Simulation summary

ScTlSnBr6 in No. 149, +1.5% uniaxial deformation along [1-100]
functional: r²SCAN
remark: without LO-TO splitting
highest optical phonon frequency at Γ: 226 1/cm